Computed values

When tetragonal NbSiAs (P4/nmm, #129) (-3% isotropic strain within the (110) plane) is calculated with MACE-MPA-0 (machine-learned potential), the E_strained − E_unstrained is 39.82 meV/atom and the half-trace of the in-plane stress tensor (compression negative) is -13.53 GPa. We ran r2SCAN meta-GGA on Ga3In2Bi5 (I-4m2) and found that its lowest optical phonon frequency at Γ (imaginary shown as negative) is 26.07 cm^-1. When cubic niobium(II) oxide (Pm3̄m, #221) (+1% axial strain along [111] at fixed cross-section) is calculated with DFT (PBEsol), the density of states within about 0.2 eV of the Fermi energy is 0.379 states/eV per atom, the orientationally averaged unscreened plasma frequency is 5.484 eV, the in-plane Drude plasma frequency is 5.496 eV, the unscreened plasma frequency along c is 5.459 eV, the directionally averaged resistivity–mean free path product is 10.29 10⁻¹⁶ Ω m² and the resistivity–mean free path product in the basal plane is 10.24 10⁻¹⁶ Ω m². When trigonal Sn₃Ge₈Pb (P3m1, #156) (-0.75% isotropic strain within the (112̄0) plane) is calculated with r2SCAN meta-GGA, the lowest optical phonon frequency at Γ (imaginary shown as negative) is 26.75 cm^-1. When MgZnS2 (R3m) is calculated with DSH, the calculated Eg is 4.4 eV. When trigonal Sn₃Ge₄C (P3m1, #156) (uniaxial strain ε = +2% along [0001]) is calculated with DFT (PBEsol), the E_strained − E_unstrained is 4.082 meV/atom and the axial stress under uniaxial loading (tensile positive) is 2.586 GPa. When trigonal Al₃InN₂As₂ (P3m1, #156) (lattice parameters set to GaAl₃N₂As₂ values) is calculated with rMS-RPBEl, the density of states within about 0.2 eV of the Fermi energy is 0.087 states/eV per atom. When monoclinic GaInSe₂ (Cm, #8) is calculated with HSE06 hybrid DFT, the mean bond length at the Ga site for 4-fold coordination is 2.426 Å. We ran DFT-LDA on RbMgH2F (P4/mmm) (+1.5% uniaxial strain along [110]) and found that its average volume per atom is 13 Å^3/atom. We ran WC on tetragonal FeSrN (P4/nmm, #129) (remark: doubtful: it includes the strain energy of another functional's geometry) and found that its formation energy is -0.3 eV per atom. When NbV3C4 (Pmm2) is calculated with DFT (PBEsol), the bulk modulus B0 is 218 GPa. We ran DFT (PBEsol) on monoclinic AuV₂ (C2/m, #12) (uniaxial strain ε = -1.6% along [001]) and found that its average volume per atom is 14 Å^3/atom.